Computed values

According to r2SCAN, Hf3Mn2Si4 (space group C2/m) has a hafnium 5d occupation number per atom of 3.3, a mean energy of the filled hafnium 5d states measured from the Fermi level of -2.97 eV, a manganese 3d occupation number per atom of 5.9, a mean energy of the filled manganese 3d states measured from the Fermi level of -2.49 eV, a silicon 3p occupation number per atom of 3.0 and a mean energy of the filled silicon 3p states measured from the Fermi level of -4.09 eV.
According to r2SCAN, Ce₂Hf₂O₅S₂ (space group I4/mmm, tetragonal) has an oxygen 2p occupation number per atom of 4.9, an occupied O 2p band center relative to the valence band maximum of -5.36 eV, a sulfur 3p occupation number per atom of 4.6 and an occupied S 3p band center relative to the valence band maximum of -3.42 eV.
According to r2SCAN, Cs₇Nb(SO₄)₆ (space group R3̄, rhombohedral) has an oxygen 2p occupation number per atom of 4.9 and an occupied O 2p band center relative to the valence band maximum of -2.59 eV.
At the r2SCAN level, Fr₂Al₂Sb₂O₇ (space group P3̄m1, trigonal) shows an aluminum 3p occupation number per atom of 0.7, an occupied Al 3p band center relative to the valence band maximum of -3.08 eV, an antimony 5s occupation number per atom of 1.4, an occupied Sb 5s band center relative to the valence band maximum of -5.56 eV, an antimony 5p occupation number per atom of 1.6 and an occupied Sb 5p band center relative to the valence band maximum of -2.72 eV.